Computed values

Q: What does PET-MAD-S 1.6 (machine-learned potential) give for Br6HfHg3Se2 [P2_1/c]?
A: The bulk modulus K is 19 GPa.

Q: What does MEAM (force field) give for CrFeNi6 [P4/mmm]?
A: The bulk modulus K is 185 GPa.

Q: What does PET-OMat-S (machine-learned potential) give for Y2Pt4InGa [P-3m1]?
A: The bulk modulus K is 120 GPa.

Q: What does MACE-MPA-0 (machine-learned potential) give for Al3CuNi2 [P3m1]?
A: The bulk modulus K is 121 GPa.